Sr$_{7}$Cu$_{24}$ZnO$_{32}$ (Cmm2)
functional: a learned potential, on a structure that the potential relaxed and DFT didn't
volume of the MLFF-optimized structure without DFT optimization: 12.91 Å3/atom
formation energy from a machine-learning potential on its own relaxed structure without DFT relaxation: -1.270 eV per atom
machine-learned force field energy above the hull of competing phases (MLFF-optimised geometry, not optimised by DFT): 57 meV/atom

SnGe$_{4}$Si$_{3}$ (P$\bar{4}$3m)
functional: r2SCAN+rVV10
cell volume per atom: 22.8 Å3/atom

ScIrAl$_{2}$ (Cmcm)
functional: r2SCAN
magnetic moment per atom: 0.00 Bohr magnetons per atom

Ag5Al6O12 (P-62m), (21-30) surface
functional: r2SCAN
surface energy γ: 1.19 J m⁻²

(001) MnW$_{4}$(NO)(N$_{3}$)$_{23}$ surface (P1)
functional: r2SCAN+rVV10
remark: perhaps lowered by a distortion
surface energy γ: 0.22 J m⁻²

LiRh$_{6}$In$_{5}$ (C2/m)
functional: r2SCAN
cell volume per atom: 15.9 Å3/atom

PtReN2 (P-6m2)
functional: r2SCAN
ρ$_{calc}$: 15.28 g/cm³
ΔE vs. competing phases: -118 meV/atom
cohesive energy E$_{c}$: 5.93 eV per atom
DOS at E$_{F}$: 0.13 per eV per atom

(001) PaV$_{2}$Si$_{2}$C surface (P4/mmm)
functional: r2SCAN
surface energy γ: 2.08 J m⁻²

Hf$_{3}$GeO$_{8}$ (I$\bar{4}$2m)
functional: r2SCAN
cell volume per atom: 10.8 Å3/atom

Cd5(SH)S4Cl (Pm)
functional: HSE06+D3
magnetic moment per atom: 0.00 Bohr magnetons per atom

Cd$_{2}$SbBr$_{2}$ (P2$_{1}$)
functional: r2SCAN+D4
modulus of rigidity (G): 11 GPa
tensile modulus: 29 GPa

Ti6Hg7N3 (R-3m)
functional: r2SCAN
ρ$_{calc}$: 10.73 g/cm³
cohesive energy E$_{c}$: 3.69 eV per atom
DOS at E$_{F}$: 0.532 per eV per atom

GaNb$_{3}$O$_{9}$ (Pc)
functional: r2SCAN
cell volume per atom: 11.7 Å3/atom

LiBi$_{6}$Zr$_{6}$S$_{19}$Cl$_{5}$ (Pmn2$_{1}$), spin-paired calculation
functional: r2SCAN+rVV10
formation enthalpy: -1.26 eV per atom

RbTh$_{2}$(AsO$_{4}$)$_{3}$ (C2/c)
functional: G₀W₀@r2SCAN
computed direct–fundamental quasiparticle gap difference (G₀W₀, electron–hole interaction neglected): 0.00 eV

LiSr$_{2}$CuAs$_{2}$ (Pmmn)
functional: DD-RSH-CAM with spin-orbit coupling
computed band gap: 1.23 eV

Sr$_{5}$Al$_{2}$Sb$_{6}$ (Pbam)
functional: HSE06
computed band gap: 0.59 eV

La$_{2}$BiInO$_{7}$ (P4$_{1}$22)
functional: HSEsol
formation enthalpy: -2.39 eV per atom

GeB$_{4}$O$_{7}$ (P$\bar{1}$)
functional: r2SCAN
magnetic moment per atom: 0.00 Bohr magnetons per atom

Y3ScAl4O12 (Pm), (001) surface
functional: r2SCAN
surface energy γ: 1.79 J m⁻²

GaAl$_{4}$As$_{5}$ (Cmc2$_{1}$)
functional: r2SCAN+rVV10
modulus of rigidity (G): 44 GPa
tensile modulus: 111 GPa

Ba$_{3}$Ti$_{2}$Nb$_{2}$O$_{12}$ (R3m)
functional: r2SCAN
ρ$_{calc}$: 5.63 g/cm³
ΔE vs. competing phases: 50 meV/atom
cohesive energy E$_{c}$: 6.51 eV per atom

LiNi$_{8}$Ga$_{3}$O$_{16}$ (Pm)
functional: r2SCAN
cell volume per atom: 9.6 Å3/atom

Ta$_{5}$W$_{17}$GeSb (P4mm)
functional: r2SCAN
magnetic moment per atom: 0.00 Bohr magnetons per atom

NaLi2SrCaPN4 (P21), site: Sr
functional: an estimate of Ce³⁺'s light (r2SCAN+U ΔSCF and a learned potential's force constants, scaled to measurement)
predicted energy of the 5d–4f luminescence of Ce³⁺: 2.16 eV

HgAl$_{2}$S$_{4}$ (P$\bar{4}$2c)
functional: an optimally tuned hybrid (PBE-based, with a spin-orbit correction)
computed E$_{g}$^dir − E$_{g}$ (optimally tuned hybrid): 0.16 eV

Zn4GaAlAs2Se4 (Pm)
functional: G₀W₀@r2SCAN (with r2SCAN's spin-orbit coupling added)
computed G0W0+SOC direct band gap: 2.25 eV
computed energy of the minimum direct gap above E$_{g}$ in G₀W₀ with SO coupling: 0.00 eV

ZnInAsSe (Pmn21)
functional: the study of doping limits (r2SCAN, against HSE06's band edges)
VBM-referenced Fermi energy at the hole-doping limit: -0.07 eV
n-type doping limit below the CBM: -0.26 eV

Fe2CoGe (F-43m)
functional: r2SCAN
ρ$_{calc}$: 8.76 g/cm³
cohesive energy E$_{c}$: 4.58 eV per atom
DOS at E$_{F}$: 0.674 per eV per atom

LiSbTe2 (P-3m1), neutral Sb vacancy, Sb-rich
functional: r2SCAN+rVV10
ΔE$_{f}$: 1.17 eV

pyrochlore Cd$_{2}$Ir$_{2}$O$_{7}$
functional: r2SCAN
cell volume per atom: 11.8 Å3/atom

Ru(N$_{2}$)$_{2}$(CN)$_{2}$ (Fmm2)
functional: HSE06
computed band gap: 3.41 eV